Simulation summary

- Ir6LaGe4 (P-6m2, No. 187): r2SCAN 400–700 nm absorption cross section per volume of a sphere in water in the small-particle limit 11 μm²/μm³, 700–1350 nm absorption cross section per volume of a sphere in water in the small-particle limit 4.7 μm²/μm³
- TlSm2 (Pmmn, No. 59): r2SCAN 400–700 nm absorption cross section per volume of a sphere in water in the small-particle limit 16 μm²/μm³, 700–1350 nm absorption cross section per volume of a sphere in water in the small-particle limit 5.2 μm²/μm³
- ZrPdZn (P-62m): r2SCAN 400–700 nm absorption cross section per volume of a sphere in water in the small-particle limit 15 μm²/μm³, 700–1350 nm absorption cross section per volume of a sphere in water in the small-particle limit 5.6 μm²/μm³
- CuMoP2 (P63/mmc, No. 194): r2SCAN 400–700 nm absorption cross section per volume of a sphere in water in the small-particle limit 11 μm²/μm³, 700–1350 nm absorption cross section per volume of a sphere in water in the small-particle limit 4.9 μm²/μm³
- Pd3Zr3Mg2 (P63/mcm, No. 193): r2SCAN 400–700 nm absorption cross section per volume of a sphere in water in the small-particle limit 18 μm²/μm³, 700–1350 nm absorption cross section per volume of a sphere in water in the small-particle limit 4.7 μm²/μm³
- PtRuNiTa (Pmmm, No. 47): r2SCAN 400–700 nm absorption cross section per volume of a sphere in water in the small-particle limit 7.5 μm²/μm³, 700–1350 nm absorption cross section per volume of a sphere in water in the small-particle limit 2.5 μm²/μm³
- InPtPdSr (R3m, No. 160): r2SCAN 400–700 nm absorption cross section per volume of a sphere in water in the small-particle limit 28 μm²/μm³, 700–1350 nm absorption cross section per volume of a sphere in water in the small-particle limit 7.4 μm²/μm³
- BaRhPdSi2 (I-4m2): r2SCAN 400–700 nm absorption cross section per volume of a sphere in water in the small-particle limit 25 μm²/μm³, 700–1350 nm absorption cross section per volume of a sphere in water in the small-particle limit 7.7 μm²/μm³
- Sn2Ni2Sr (C2/m, No. 12): r2SCAN 400–700 nm absorption cross section per volume of a sphere in water in the small-particle limit 24 μm²/μm³, 700–1350 nm absorption cross section per volume of a sphere in water in the small-particle limit 7.1 μm²/μm³
- BaIrSn (C2/m): r2SCAN 400–700 nm absorption cross section per volume of a sphere in water in the small-particle limit 18 μm²/μm³, 700–1350 nm absorption cross section per volume of a sphere in water in the small-particle limit 5.9 μm²/μm³
- Zn6Ag2Sc (Immm, No. 71): r2SCAN 400–700 nm absorption cross section per volume of a sphere in water in the small-particle limit 15 μm²/μm³, 700–1350 nm absorption cross section per volume of a sphere in water in the small-particle limit 3.7 μm²/μm³
- IrFe3Y2 (P63/mmc, No. 194): r2SCAN 400–700 nm absorption cross section per volume of a sphere in water in the small-particle limit 15 μm²/μm³, 700–1350 nm absorption cross section per volume of a sphere in water in the small-particle limit 4.5 μm²/μm³
- Al2PtRhLa (P4/nmm, No. 129): r2SCAN 400–700 nm absorption cross section per volume of a sphere in water in the small-particle limit 20 μm²/μm³, 700–1350 nm absorption cross section per volume of a sphere in water in the small-particle limit 5.5 μm²/μm³
- IrBi3 (Im-3): r²SCAN+rVV10 400–700 nm absorption cross section per volume of a sphere in water in the small-particle limit 10 μm²/μm³, 700–1350 nm absorption cross section per volume of a sphere in water in the small-particle limit 2.2 μm²/μm³
- MgZr2Zn (P4mm): r2SCAN 400–700 nm absorption cross section per volume of a sphere in water in the small-particle limit 13 μm²/μm³, 700–1350 nm absorption cross section per volume of a sphere in water in the small-particle limit 4.3 μm²/μm³
- InMg2Sr (P4/nmm, No. 129): r2SCAN 400–700 nm absorption cross section per volume of a sphere in water in the small-particle limit 23 μm²/μm³, 700–1350 nm absorption cross section per volume of a sphere in water in the small-particle limit 4.3 μm²/μm³
- Ga4Au3PtCa2 (P-4m2, No. 115): r2SCAN 400–700 nm absorption cross section per volume of a sphere in water in the small-particle limit 27 μm²/μm³, 700–1350 nm absorption cross section per volume of a sphere in water in the small-particle limit 3.9 μm²/μm³
- ScRhGe (Pnma): r2SCAN 400–700 nm absorption cross section per volume of a sphere in water in the small-particle limit 14 μm²/μm³, 700–1350 nm absorption cross section per volume of a sphere in water in the small-particle limit 5.4 μm²/μm³
- Ga2Rh3Mg3B (P-62m, No. 189): r2SCAN 400–700 nm absorption cross section per volume of a sphere in water in the small-particle limit 13 μm²/μm³, 700–1350 nm absorption cross section per volume of a sphere in water in the small-particle limit 4.8 μm²/μm³
- FeMn2Ge (P4/mmm, No. 123): r2SCAN 400–700 nm absorption cross section per volume of a sphere in water in the small-particle limit 14 μm²/μm³, 700–1350 nm absorption cross section per volume of a sphere in water in the small-particle limit 4.0 μm²/μm³
- AgRhMg2 (P4/mmm, No. 123): r2SCAN 400–700 nm absorption cross section per volume of a sphere in water in the small-particle limit 25 μm²/μm³, 700–1350 nm absorption cross section per volume of a sphere in water in the small-particle limit 4.1 μm²/μm³
- WPd9Cu2 (P4/mmm): r2SCAN 400–700 nm absorption cross section per volume of a sphere in water in the small-particle limit 12 μm²/μm³, 700–1350 nm absorption cross section per volume of a sphere in water in the small-particle limit 3.1 μm²/μm³
- AlRu2YC (Cmcm, No. 63): r2SCAN 400–700 nm absorption cross section per volume of a sphere in water in the small-particle limit 16 μm²/μm³, 700–1350 nm absorption cross section per volume of a sphere in water in the small-particle limit 6.7 μm²/μm³
- AlTaHf2B8 (P6/mmm, No. 191): r2SCAN 400–700 nm absorption cross section per volume of a sphere in water in the small-particle limit 13 μm²/μm³, 700–1350 nm absorption cross section per volume of a sphere in water in the small-particle limit 5.4 μm²/μm³